Simulation summary

## GdxY1−xVO4 (x = 0.125) in I41/amd, disordered solid solution
DFT-r2SCAN results
E_form: -3.3 eV per atom

## tetragonal Ba6Hf5S16 in I4/mmm
r2SCAN+rVV10 results
E_form: -2.2 eV per atom

## MgTa1.786Bi0.214O6 in P42/mnm, random alloy
DFT-r2SCAN results
E_form: -2.9 eV per atom

## orthorhombic Te2SO7 in Pmn21
r2SCAN+rVV10 results
E_form: -1.3 eV per atom

## orthorhombic Fr2BeH4 in Pnma
DFT-r2SCAN results
E_form: -0.3 eV per atom

## SrBi2O4 in C2/m
r2SCAN+rVV10 results
E_form: -1.9 eV per atom

## YxIn1−xTaO4 (x = 0.35) in P2/c, disordered solid solution
DFT-r2SCAN results
E_form: -2.9 eV per atom

## BAs1−xNx (x = 0.077) in F-43m, disordered solid solution
DFT-r2SCAN results
E_form: -0.1 eV per atom

## tetragonal TaMo2O6 in P42nm
r2SCAN+U results
E_form: -2.5 eV per atom

## GaxIn1−xTaO4 (x = 0.75) in P2/c, disordered solid solution
DFT-r2SCAN results
E_form: -2.7 eV per atom

## HgSe1−xTex (x = 0.381) in P3221, disordered solid solution
r2SCAN+rVV10 results
E_form: -0.2 eV per atom

## Zr5Ge1.5Sb1.5 in P63/mcm, random alloy
DFT-r2SCAN results
E_form: -0.8 eV per atom

## double perovskite Ba2MnReO6
r2SCAN+U results
E_form: -2.6 eV per atom

## strontiofluorite (strontium fluoride)
DFT-r2SCAN results
E_form: -4.2 eV per atom
observed: formation enthalpy = -1214 kJ/mol (298 K)

## rhombohedral CuGeO3 (copper germanate) in R-3
DFT-r2SCAN results
E_form: -1.3 eV per atom

## hexagonal monocalcium aluminate
DFT-r2SCAN results
E_form: -3.3 eV per atom
observed: CaAl2O4 (amorphous): formation enthalpy = -545 kcal/mol (298 K, glass)